Simulation summary

GaCl3 adsorbed on α-cristobalite SiO2(101) with 2.4 × 10¹⁴ OSiMe3 and 2.4 × 10¹⁴ OH per cm², coverage 0.61 × 10¹⁴ cm⁻², molecular state; RPBE-D3//r2SCAN+rVV10 (remark: not checked against measurements; distant slab atoms move, so it may depend on the cell's size; one of several forms of this termination; counts from the monomer, though the vapour can be largely dimers); adsorption energy (negative if bound) -0.78 eV
interstitial F in amorphous In-Ga-Zn oxide (In:Ga:Zn = 1:1:2), at a site where it rests at charge -1 as a fluoride ion, with F bonded to Zn at 2.00 Å, Ga at 2.10 Å, Zn at 2.14 Å, Fermi level at the conduction band minimum, against ½F2; HSE06 (relaxed in HSE06) (remark: a learned potential made the glass; not checked against measurements; one site in one model; includes a lasting rearrangement of the glass); formation energy of the defect in the -1 charge state -2.83 eV
amorphous InGaZnO4 with a low mass density of 5.24 g cm⁻³, O atom (bonded to 1 Ga and 2 Zn; 3.40 Å from the defect) at an O vacancy holding one H (charge -1; as H on metal; the missing O was bonded to 2 Ga and 2 Zn; nearest metals Ga at 1.8 Å, Zn at 2.5 Å, Ga at 2.9 Å, In at 3.3 Å and Zn at 3.5 Å); LAK on r2SCAN geometries (remark: such values missed their lab check; a learned potential made the glass; it may ionize in a larger cell; metals trap two of the electrons, and in HSE06 such forms are almost never as stable as charge +1; includes a lasting rearrangement of the glass; the sign means little, as η is near 1); NQCC C_Q for ¹⁷O -3.05 MHz
4H-SiC (space group #186), complex of a carbon interstitial and a hydrogen interstitial, 4H polytype, charge 0, Cs symmetry, local vibrational mode: the 3rd highest of 7, shared by the defect's C and H; r²SCAN; harmonic isotopic shift Δν relative to ¹²C on ¹³C labeling of the defect's C atom -22.8 cm^-1; harmonic isotopic shift Δν relative to ¹²C on ¹³C labeling of a single site 1.40 Å from the C of the defect -24.0 cm^-1
diamond cubic Si (space group #227), sodium interstitial, 1×10²⁰ cm⁻³ of defects in the +1 charge state, neglecting phonon-carrier scattering; r2SCAN + T-matrix and Boltzmann transport (remark: this method missed its lab check on dopants that give free carriers); lattice thermal conductivity (LTC) at T = 200 K 183 W/(m·K); lattice thermal conductivity (LTC) at T = 400 K 83.5 W/(m·K); lattice thermal conductivity (LTC) at T = 600 K 55.2 W/(m·K)
amorphous Al2O3 with 7.2 OH/nm², reaction O-H* + Mo(NtBu)2(NMe2)2 → O-Mo(NtBu)2(NMe2)* + HNMe2 (Mo(NtBu)2(NMe2)2 = bis(tert-butylimido)bis(dimethylamido)molybdenum) at a full inhibitor layer of ethanol (bound by EtOH + OH* → C2H5O* + H2O; 5.4 per nm²), 1.11 nm² supercell; HSE06-D3(BJ)//r2SCAN+rVV10 (remark: not checked against measurements; a surface atom is drawn up, over an unknown barrier; one patch of a glass that a learned potential made; the slab has a lower form); ΔEr for forming the adsorbed products from the non-interacting reactants 1.27 eV
amorphous HfO2 with 6.7 OH/nm², reaction OH* + BuNH2 → C4H10N* + H2O (BuNH2 = butylamine), 1.19 nm² supercell; HSE06-D3(BJ)//r2SCAN+rVV10 (remark: not checked against measurements; one patch of a glass that a learned potential made); ΔEr for forming the adsorbed products from the non-interacting reactants -0.46 eV; net reaction energy with reactants and products at infinite separation 0.40 eV; E_des of the gaseous product 0.86 eV
bare Ru(0001), reaction APTES → C9H22NO3Si* + H* (by C-H scission; APTES = (3-aminopropyl)triethoxysilane), 1.01 nm² cell; optB88-vdW//r2SCAN+rVV10 (remark: not checked against measurements); reaction energy before product desorption, relative to the separated reactants, with the surface annealed -2.67 eV
freestanding (110)-oriented tetragonal Hf0.5Zr0.5O2 (P42/nmc) thin film with a thickness of 2 cation layers, indexed on a 3.6 × 3.6 × 5.2 Å cell, Hf and Zr in alternate planes, in-plane lattice relaxed, with areas as cut, bare, held to its symmetry; PBEsol on r2SCAN+rVV10 geometries (remark: not checked against measurements; the film left that phase as it relaxed, and what it became depends on the search); surface excess energy per unit area relative to the parent crystal, averaged over both sides 2.640 J/m^2; E − E(bulk monoclinic P21/c) 2267.2 meV per cation; vacuum-level difference ΔE_vac between the two sides (absolute value) 0.01 eV
Mo(110) (clean surface), reaction Ru(EtCp)2 → Ru(EtCp)* + EtCp* (Ru(EtCp)2 = bis(ethylcyclopentadienyl)ruthenium) at a full inhibitor layer of butylphosphonic acid (bound by BuPO3H2 → PC4H10O3* + ½ H2; 5.9 per nm²), less one molecule per cell,, 1.54 nm² supercell, gas pressure 10 Pa; transition-state theory on r2SCAN+rVV10 (remark: not checked against measurements; a surface atom is drawn up, over an unknown barrier; from a constrained structure, not a true saddle; its electronic state is in doubt; the reference layer relaxed to a lower form; with estimated vibrations); log10 of the pre-exponential factor for the reaction from the adsorbed state in s⁻¹ at 250 °C 12.9; lg(k/s⁻¹) for the reaction starting from the adsorbed state, 250 °C -72.8
W(110) (clean surface), tetrakis(tert-butoxo)hafnium adsorbed, 1.48 nm² supercell, gas pressure 10 Pa; transition-state theory on optB88-vdW//r2SCAN+rVV10 (remark: not checked against measurements); log10(equilibrium coverage) of the molecularly adsorbed species at 250 °C, as a fraction of sites and with reactions neglected 0.0
F occupying the oxygen site in amorphous 2:3:1 In-Ga-Zn oxide, n-type limit (EF at the CBM), references ½F2 and ½O2; r²SCAN (remark: a learned potential made the glass; not checked against measurements); formation energy spread (1σ) over sites at charge +1 0.46 eV
imidazole adsorbed on hydroxylated anatase TiO2(001), with 4.7 terminal OH per nm², coverage 0.78 × 10¹⁴ cm⁻², molecular state; r2SCAN+rVV10 (remark: the real surface's reconstruction is left out); net charge of the adsorbed species by Bader partitioning 0.14 e; adsorbate-induced shift of the vacuum level -1.13 eV
bare Cu2O(111), ordered monolayer of the phosphonic acid C11H25O4P (R-PO(OH)2 → RPO3H* + H*, R = 11-hydroxyundecyl, H* on a surface anion), 4.84 molecules per nm², 3 per cell; rev-vdW-DF2 (remark: a non-stoichiometric surface may be more stable; not every molecule is bonded to the surface; protons moved, so the layer isn't quite the equation's product; includes a rearrangement of the surface); number of tail bonds in the gauche conformation 0 per cell; ⟨N_bonds⟩ (molecule–surface) 0.67 per molecule; mean molecule–substrate oxygen–copper bond distance 1.88 Å
beta-Si3N4 (space group P63/m), Si on N's site next to a vacancy of N, on the N site with 3 Si neighbours at a mean 1.73 Å and the N site with 3 Si neighbours at a mean 1.74 Å, net spin 0 μB at charge 0 and 1 μB at charge -1, in a metastable form at charge -1; HISS (remark: one charge is never the lowest (negative U); this method missed its lab check); trap level Et − Ev (0/-1) 4.34 eV; trap depth Ec − Et (0/-1) 2.29 eV
TiSi2 (space group Fddd), Ar on Si's site, with a the shortest axis and c the longest; RPBE + defect scattering theory (remark: not checked against measurements); orientationally averaged specific residual resistivity (dilute limit) 17.7 μΩ cm per at.%